Crystal, Symmetry, Case, Theory, Remark, Result
tetragonal CaYPd4Si2P2, "P4mm, tetragonal", under uniaxial strain of +1% in the [110] direction, PBEsol, -, reflectance at 589 nm 47.34 %; optical constant n at 589 nm 2.646; extinction coefficient k at 589 nm 2.609; optical constant n at 193 nm 1.869; extinction coefficient k at 193 nm 1.792
Nb3ZnIn2, P4/mmm, at 9 GPa, TM, doubtful, density of states N(E) averaged over approximately EF ± 0.2 eV 0.402 states/eV per atom
tetragonal BaZnPb2, "I4/mmm, tetragonal", under uniaxial strain of +1% in the [110] direction, r2SCAN-L, -, calculated band gap Eg 0.00 eV
orthorhombic Hf2N2Se, "Immm, orthorhombic", -, optB86b-vdW, doubtful, me* 0.43 m₀